Computed values

Compound; Functional; Remark; Result
amorphous B₀.₅Si₀.₅OxNy (N/(N+O) = 0.28); r²SCAN+rVV10; a learned potential made the glass; "mass per unit volume 2.200 g/cc; Young's modulus 70.3 GPa; mean cation coordination number 3.46; average nearest-neighbor bond length 1.551 angstrom; energy of formation -2.17 eV per atom"
amorphous As40Se60; a learned potential; -; "density (d) 4.254 g/cc; atomic density (N) 33.12 atoms/nm³; average coordination number 2.407"